Computed values

Compound & Space group & System & Theory & Isotropic ¹⁴N hyperfine coupling a [MHz] & Axial ¹⁴N hyperfine coupling b (A∥ = a + 2b) [MHz] & Quadrupole coupling eQVzz/h of ¹⁴N [MHz] & Field-gradient asymmetry η & Net spin on the atom (in its Voronoi cell) [electrons] & Net s spin on the atom (in its PAW sphere) [electrons] \\
\hline
GaN (gallium nitride) & - & $\mathrm{F_{i}}$–$\mathrm{Sn_{Ga}}$ complex, charge +1, spin 1/2, about C1 symmetry, nucleus: N with 3 Ga at 1.89 to 1.95 Å and 1 F at 2.16 Å, with the most spin & HSE06 & 32.2 & 39.1 & 4.08 & 0.06 & 0.811 & 0.022 \\
wurtzite AlN & P63mc & Ge on Al's site next to Zn on Al's site, charge +1, spin 1/2, about C1 symmetry, nucleus: N with 3 Al at 1.84 to 1.89 Å and 1 Zn at 1.96 Å, 3.29 Å from the atom with the most spin & HSE06 & 2.12 & 3.28 & 1.03 & 0.42 & 0.060 & 0.002 \\